Simulation summary

With PBE0-D3(BJ)/SMD//B3LYP-D4, we obtain for the aqueous cleavage of the Si-Si bond of SiH(SiH3)(OH)-SiH3 (a cluster model of silicon) by F⁻ (3 further explicit waters, etchant at 1 mol/L, associative path) (remark: this method missed its lab check) a ΔG of the reactant complex vs. separated reactants (25 °C) of 18.5 kJ/mol, a ΔG of TS1 for Si-F bond formation at 25 °C with respect to the separate reactants of 48.5 kJ/mol, a ΔG of the first intermediate (adduct) vs. separated reactants at 25 °C of 40.5 kJ/mol, a ΔG(IM2) relative to isolated reactants (bond cleaved, new group on central atom, T = 25 °C) of 53.3 kJ/mol and a relative Gibbs energy of the post-reaction complex (25 °C, separated reactants as zero) of -43.0 kJ/mol. Calculations on C40 VSi2 (space group P6222) with r2SCAN (remark: not checked against measurements) yield an electron-phonon coupling parameter of 0.415, a λtr (∥ a) of 0.417, a λtr along the c axis of 0.430 and a logarithmically averaged phonon energy ħω_log of 33.3 meV. With DD-RSH-CAM, we obtain for interstitial Ni in rutile TiO2 (space group P42/mnm) a minimum Ni–O interatomic distance in charge state +4 of 1.80 Å, a minimum Ni–O interatomic distance in charge state +3 of 1.77 Å, a minimum Ni–O interatomic distance in charge state +2 of 1.89 Å and a minimum Ni–O interatomic distance in charge state 0 of 1.88 Å. Calculations on the reaction Si-O + H2O → Si-OH + H-O of one molecule with one Si-O bond in amorphous SiO2 with one OH group per six Si atoms (Si36O75H6 model) (in the reactant complex for cleavage of one typical Si–O bond (length 1.62 Å, Si–O–Si angle 142°, Si center bound to 4 O, departing O to 2 Si)) with r²SCAN+rVV10 (remark: the glass is a bond-switching model) yield an interatomic distance from the attacked Si center to the leaving-group O of 1.62 Å, a Si–O distance (attacked atom to the molecule's O) of 3.93 Å, an O(molecule)–H(transferred) distance of 0.97 Å and a d(O_leaving–H_transferred) of 3.71 Å.